Computed values

| formula | symmetry | case | method | remark | calculated Eg [eV] |
|---|---|---|---|---|---|
| RbBe4As3 | P4/mmm | at the lattice parameters of KBe4As3 | GW (G₀W₀@HSE06) | - | 1.3 |
| Li2HgTe2 | I4/mmm | - | HSE06 | - | 0.9 |
| Mg2Cd2STe3 | Pmm2 | - | r2SCAN+D4+SOC | - | 1.5 |
| Ag2MnPbSe4 | I-42m | - | WC | doubtful: it relaxed to a cell whose proportions differ from the given one's by over 8% | 0.0 |
| CoAuBi3 | P2_1/m | biaxially strained by +2% in the (001) plane, cell otherwise fixed | HISS+SOC | - | 0.0 |
| Ti6O | P-31m | under uniaxial strain of +3.6% in the [0001] direction | PBEsol+DMFT | - | 0.0 |
| HgGa2S2Se2 | C2 | - | HSE06 | - | 2.2 |
| Y2Co2CSi2 | C2/m | under an applied pressure of 1.5 GPa | HISS | - | 0.0 |
| WIr5Al4 | P4/mmm | - | HSE06 | - | 0.0 |
| Lu4S3O4 | Amm2 | - | HSE06 | - | 3.0 |
| LaNi2Mg | R-3m | - | HSE12s+SOC | - | 0.0 |
| SbGaTe3 | P2_1/m | - | DD-r2SCANH+SOC | - | 0.6 |
| GeSiC2 | R3m | +0.5% uniaxial strain along [0001] | HSE06 | - | 1.1 |
| NiCo | Pm-3m | - | PBEsol | - | 0.0 |
| In4AlAs4Sb | R3m | +2.25% shear strain between [1-100] and [11-20] | evGW0@r2SCAN | doubtful: the result may have an error that comes from the set-up or the analysis | 0.6 |
| Na2Pb2S3 | C2/m | - | GW (G₀W₀@r2SCAN) | - | 2.1 |